First-principles data

1. Al (aluminum) (Fm3̄m, #225), random distribution of Ga on the Al sublattice, mean over directions with stationary atoms, 25.0 defects for every 100 sites of the host lattice: PBEsol + Kubo-Greenwood (remark: a cell changed shape, which a film might not allow) residual resistivity 2.9 μΩ cm, residual resistivity per defect concentration 0.12 μΩ cm per % of sites